Computed values

Task: estimate the r²SCAN result for triclinic Mg₃ZnPb₂S₄Se₂ [#1] (+0.75% biaxial strain in the (001) plane).
Answer: average volume per atom 26.5 A^3/atom

Q: What does HSE06 give for orthorhombic Ti₃SiB [#63]?
A: The average volume per atom is 14.0 A^3/atom.